Formula; Space group; Case; Functional; Remark; Result
Pb4SSe2Te; #10; (001) plane strained biaxially by +1.6%, remaining dimensions unchanged; BEEF-vdW; -; "energy relative to the unstrained cell 4.577 meV/atom; mean in-plane stress, positive in tension 1.436 GPa"
SrCa2PbTeSe3; #6; -; r²SCAN-L; -; energy of mixing from SrCa2PbTe4 and SrCa2PbSe4 in the P2/m structure 22.33 meV/atom
NaBa2SbO; #123; -; MACE-MPA-0 (machine-learned potential); -; formation energy -1.53 eV per atom
Na2H2ClF3; #6; -; PBEsol; -; formation energy -1.99 eV per atom
Sr3Al2O6; #139; -; LDA; -; volume 12.4 Å³ per atom
Pt6SnPb5; R32; -; r²SCAN+SOC; -; computed band gap 0.00 eV
Pt2CoAl3; #123; uniaxially strained by +0.75% along [110]; PBEsol; without LO-TO splitting; highest zone-center phonon 348 cm⁻¹
MnTiF6; #225; -; r2SCAN; without LO-TO splitting; highest zone-center phonon 640 cm⁻¹